Computed values

When monoclinic PbCaC$_{4}$N$_{4}$S$_{4}$ (C2) is calculated with DFT-PBEsol, the formation energy is -0.1 eV/atom.